First-principles data

4H-SiC (space group P63mc), F on C's site, 4H polytype, hexagonal (h) C site, neutral, 1 unpaired electron, F relaxed off the site, 1e20 defects/cm³; HSE06 (partly with r²SCAN force constants) + T-matrix and Boltzmann transport (remark: the same calculation in r2SCAN missed its lab check; leaves out scattering by the defect's spin or reorientation; may not be converged in the phonon mesh; from a small supercell, whose images affect the defect strongly; rough, as a distortion around the defect is nearly unstable); κ_lat perpendicular to c at 300 K 163 W/m·K; κph(300 K) along c 146 W/m·K
gaseous BMe(NEtMe), name: (ethylmethylamido)(methyl)boron; PBE0-D3(BJ)//ωB97X-D3(BJ) (remark: not checked against measurements; more diffuse functions might bind the anion more; the ion is at best metastable); electron affinity (adiabatic) -0.25 eV; anion VDE -0.03 eV